First-principles data

| Compound | System | Method | Remark | ¹⁷O quadrupolar coupling constant C_Q [MHz] | Quadrupolar asymmetry parameter ηQ |
|---|---|---|---|---|---|
| amorphous InGaZnO4 (cooled at 3 K/ps) | O atom (bonded to 2 In, 1 Ga and 1 Zn; 2.53 Å from the defect) at an O vacancy holding one H (charge -1; as H on metal; the missing O was bonded to 1 In and 2 Ga; nearest metals Ga at 1.6 Å, In at 1.6 Å, Ga at 2.2 Å, In at 3.1 Å and Ga at 3.6 Å) | r²SCAN | such values missed their lab check; a learned potential made the glass; metals trap two of the electrons, and in HSE06 such forms are almost never as stable as charge +1 | 2.84 | 0.47 |